At the HSE06 level, Ga₃InPt₄Ge₄ [P4̄3m] shows a calculated bandgap energy of 0.00 eV. According to PBEsol, Ag₂RhZr [I4/mmm] has a near-Fermi-level density of states (DOS, window half-width ≈ 0.2 eV) of 0.267 states/eV per atom, an average Fermi velocity of 6.175 10⁵ m/s, a G_VRH of 58.93 GPa, an aggregate Young's modulus Y (VRH) of 157.8 GPa, an elastic constant C11 of 228.0 GPa and an elastic constant C12 of 178.4 GPa. According to PET-OMat-S+D3(BJ) (machine-learned potential), MnCu₂SiSe₄ [I4̄2m] has an average volume per atom of 21.1 Å³/atom. At the optB88-vdW level, Bi₃Sr₆IBr₂ [C2/m] (biaxial ε∥ = +1.5%, (001) plane) shows an average volume per atom of 40.2 Å³/atom.